First-principles data

a Si dangling bond (backed by three O) near the interface of SiO2 on Si(110), 4.3 Å into the amorphous SiO2 from interface 2, total charge 0, reaction: Si• + H2 → Si-H + H
functional: RPBE
remark: one path at one site in one model; the reactants have a lower arrangement; the products have a lower arrangement; the same calculation in HSE06 missed its lab check
reaction energy (final less initial state): 0.28 eV

V_O near the interfaces of SiO₂ on the two polar faces of 4H-SiC, 3.1 Å into the amorphous SiO2 from interface 1, the Si face, (0001), of 4H-SiC against SiO2, total charge 0, reaction: Si-Si + H2O → Si-OH + H-Si
functional: r2SCAN
remark: one path at one site in one model; not checked against measurements
reaction energy (final less initial state): -0.89 eV